First-principles data

the gas-phase reaction CH3NNH → CH3 + NHN was studied in a collision-limit estimate on CCSD(T)//PBE0-D3(BJ) with Lindemann falloff (remark: not checked against measurements), where its log₁₀ kub (s⁻¹), upper bound at T = 300 °C and p(N2) = 100 Pa equals -5.5.

Within r2SCAN-D4/SMD//B3LYP-D4, the aqueous cleavage of the Sn-O bond of Sn(OH)3-OZn(OH)(H2O)2 (a cluster model of an oxide of In, Ga, Zn or Sn, such as IGZO or ITO) by H3PO4 (explicit solvation by 3 further H2O, 1 mol dm⁻³ etchant, mechanism in which the metal first coordinates the new ligand) (remark: this method missed its lab check; the metal has fewer neighbors than in many solids, so may react far more easily than its film; the metal may hold too few waters; ωB97M-V's barriers on metals are below measured ones; forms with a further bridge, which can be much lower, were left out) is found to have a Gibbs energy of activation at 25 °C taken as the largest increase from the reactants or any preceding minimum on or off the reaction path of 60.1 kJ/mol and a log10 of the pseudo-first-order Eyring rate constant per bond in s⁻¹ at 25 °C and 1 mol/L etchant of 2.3.

Within RPBE//rev-vdW-DF2, CHOH adsorbed on (0001)-oriented ruthenium after prior adsorption of 1.9 C₅H₅ groups per nm² (1.59 nm² of surface per periodic cell) (remark: the same calculation in rev-vdW-DF2 missed its lab check on clean surfaces; an adsorbed state may be short-lived) is found to have an energy of formation from CH4(g), H2O(g) and H2(g) of 2.14 eV.

Bis(ethylcyclopentadienyl)ruthenium adsorbed on a full inhibitor layer of 1,2,4-triazole (bound by triazole + OH* → C2H2N3* + H2O; 3.4 per nm²) on a-SiO2 slab with 4.1 surface OH per nm² (cell footprint 1.45 nm²) was studied in transition-state theory on optB88-vdW//r2SCAN+rVV10 (remark: not checked against measurements; one patch of a glass that a learned potential made; the slab has a lower form; with estimated vibrations), where its activation energy of non-dissociative desorption at 250 °C (Arrhenius) equals 0.90 eV, its log10 of the rate constant for non-dissociative desorption in s⁻¹ at 150 °C equals 7.5, its log10 of the rate constant for non-dissociative desorption in s⁻¹ at 250 °C equals 9.5 and its log10 of the rate constant for non-dissociative desorption in s⁻¹ at 350 °C equals 10.9.

An O atom (bonded to 4 Ga at 1.85 to 2.12 Å) in Ga2O3 (amorphous) (melt-quench model no. 2, without defects) was studied in r2SCAN with semicore states (remark: such values missed their lab check; a learned potential made the glass), where its ¹⁷O QCC (C_Q) equals -2.18 MHz.

the formation of InCl3(H2O) and SbH3 from HCl and InCl2(SbH2)(H2O) in aqueous solution (un-ionized molecules at 1 M in pure water, without explicit solvation) was studied in r2SCAN-D4/SMD//B3LYP-D4 (remark: checked against only a few measurements), where its change in Gibbs energy on reaction at 25 °C equals -12.3 kJ/mol.

One CH4 molecule in hybrid organosilica glass (SiCOH) with CH2 substituted for one in four bridging oxygens (simulation cell Si32C16O48H32) (static geometry at the minimum-energy site of one simulation cell, centre 2.5 Å from the closest atom of the guest-free glass, closest contact H···H = 2.32 Å) was studied in r2SCAN+rVV10 (remark: the glass is a bond-switching model), where its harmonic vibrational frequency of the guest's 7th highest mode with the glass atoms frozen equals 1310 cm^-1, its harmonic vibrational frequency of the guest's 8th highest mode with the glass atoms frozen equals 1310 cm^-1, its harmonic vibrational frequency of the guest's 9th highest mode with the glass atoms frozen equals 1300 cm^-1, its harmonic vibrational frequency of the guest's 10th highest mode with the glass atoms frozen equals 230 cm^-1, its harmonic vibrational frequency of the guest's 11th highest mode with the glass atoms frozen equals 210 cm^-1 and its harmonic vibrational frequency of the guest's 12th highest mode with the glass atoms frozen equals 160 cm^-1.

Substitutional phosphorus on the indium site (P(In)) in wurtzite indium nitride (P63mc, hexagonal) (q = +2, defect density 1×10²⁰ cm⁻³, without phonon-carrier scattering, orientational average) was studied in PBEsol (partly with r2SCAN force constants) + T-matrix and Boltzmann transport (remark: the same calculation in r2SCAN missed its lab check on dopants that give free carriers; the defect's scattering is probably a little low; the host's gap nearly or wholly closes in this functional), where its lattice thermal conductivity at 300 K with defect scattering from force-constant changes only equals 61.0 W/m·K.

the gas-phase ion-pair formation e⁻ + SiCl3(dmae) → SiCl2(dmae)⁺ + Cl⁻ + e⁻ (dmae: 2-dimethylaminoethoxo) was studied in ωB97M-V//ωB97X-D3(BJ) (remark: not checked against measurements), where its thermochemical onset at 0 K equals 5.73 eV.

Within r2SCAN + a wind-force scattering model, the jump of one host Hf atom into a neighboring Hf vacancy in HfSi (Pnma) (3.38 Å jump with fractional vector 0.15, 0.5, 0.5) (remark: this method missed its lab check; its sign is often wrong in transition metals) is found to have an electron-wind coefficient K = Z*_wind ρ for current along the jump (negative for a push along the electron flow) of -107 micro-ohm cm, an electron-wind coefficient K = Z*_wind ρ for current along b (negative for a push along the electron flow) of -136 micro-ohm cm and a wind-force parameter K = Z*w ρ for c-axis current (negative when the electron wind pushes the atom along the electron flow) of -58 micro-ohm cm.

the aqueous cleavage of the As-O bond of As(OH)2-OAs(OH)2 (a cluster model of the native oxide of a III-V compound of As) by acid hydrolysis with H3O⁺ (3 further explicit waters, etchant at 1 mol/L, associative path) was studied in ωB97M-V/C-PCM//B3LYP-D4 (remark: this method missed its lab check; probably too high, as the hydronium must stay beside the bond), where its maximum Gibbs energy rise from the reactants or any minimum to a later transition state at 25 °C equals 82.7 kJ/mol and its log10 of the pseudo-first-order Eyring rate constant per bond in s⁻¹ at 25 °C and 1 mol/L etchant equals -1.7.

Within LAK, a Ti vacancy in a stack of monoclinic HfO2(001) between Ti3AlC(001) electrodes (electrode surface layer at interface 1, site coordination 4 Al + 1 C + 1 O, 7.5×10¹³/cm²) (remark: one site in one model; includes another atom's leaving its site; far spins add noise; not checked against measurements) is found to have a formation energy at the electrode's Fermi level (against hcp Ti) of 2.78 eV.